{"compound": "pristine GaN(10-10)", "system": "Si atom (in C2H7Si; bonded to H and 2 C, and to N of the surface) of reacted SiHMe3 (split into C2H7Si (on N) and CH3 (on Ga)), adsorbed at a surface density of 1.01 × 10¹⁴ per cm²", "method": "r²SCAN ΔSCF on r²SCAN+rVV10 geometries", "remark": "not checked against measurements; other products may be lower", "core-level Si 2p3/2 binding-energy shift (relative to Si bonded to H and 3 C in gaseous SiHMe3) [eV]": 0.09, "initial-state part of the Si 2p3/2 shift (relative to Si bonded to H and 3 C in gaseous SiHMe3) [eV]": 1.84, "final-state (screening) part of the Si 2p3/2 shift (relative to Si bonded to H and 3 C in gaseous SiHMe3) [eV]": -1.75}